Calculated properties

MgLa2Ir3Ge4 (C222), Pb substituting for Ge (site 1 of 3), 1 in 12 by GAM (remark: doubtful: it includes the strain energy of another functional's geometry) -> substitution energy 2.05 eV
orthorhombic AgPt3La4 (Pmm2, #25), substitutional Mg impurity at the Ag site, 1 in 4 by PBEsol -> substitution energy 0.71 eV
trigonal ordered Ga0.5Al1.5NP (P3m1, #156), substitutional B impurity at the Ga site, 1 in 4 by BEEF-vdW (remark: doubtful: it includes the strain energy of another functional's geometry) -> substitution energy -0.56 eV
monoclinic In7P2As2Sb3 (Cm, #8), substitutional C impurity at the As site (site 2 of 2), 1 in 6 by r2SCAN -> substitution energy 3.46 eV